DFT results

Crystal  Space group  Case  Theory  Remark  Result  lab value
Al5AsN3P  C222  -  M06-SX  doubtful: it includes the strain energy of another functional's geometry  energy difference ΔE with respect to the Imm2 ordered configuration -0.854 meV atom⁻¹  -
VNiSb  P63/mmc  -  DFT-r2SCAN  doubtful  volume 15.0 Å³/atom  -
Cd2Ga3Zn3  R32  +2% biaxial strain in the (0001) plane  DFT-r2SCAN  -  volume 17.9 Å³/atom  -
As2In5NSb2  R3m  -  DFT-PBEsol  -  volume 27.9 Å³/atom  -
Cs2NaLi2Br5  P1  -  DFT-PBEsol  -  hole eff. mass (directional harmonic avg.) 1.774 m₀  -
NiW3  Pm-3n  -  DFT-PBEsol  -  volume 14.4 Å³/atom  -
Cl5La2Na2Sb  I4/mmm  at 0.5 GPa  vdW-DF-C09  -  volume 31.8 Å³/atom  -
Nb3Au  Pm-3n  -1.5% biaxial strain in the (111) plane  DFT-r2SCAN  -  calculated energy gap 0.00 eV  unstrained Nb3Au (A15, Pm-3n): band gap 0 eV (a metal, no gap)
CoIr3Ru2  Amm2  -1% uniaxial strain along [100]  DFT (LDA)  -  total magnetic moment per atom 0.09 μ_B/atom  -
GaIn5P4Sb2  Pmm2  +1.6% biaxial strain in the (010) plane, other dimensions held  DFT-r2SCAN  -  calculated energy gap 0.00 eV  -
AgAu2Ca3Tl3  P-62m  +3% biaxial strain in the (0001) plane  DFT (LDA)  doubtful  DOS within ~0.2 eV of EF 0.587 states/eV per atom  -
CrInPd6  P4/mmm  +1% uniaxial strain along [100]  DFT-PBEsol  -  lattice constant c 7.803 Å; volumetric mass density 11.21 g/cm^3; ⟨dNN⟩ 2.708 Å; shortest Cr–neighbor distance in the first coordination shell 2.687 Å; maximum first-shell Cr–neighbour separation r_max 2.765 Å; average transverse strain -0.408 %  -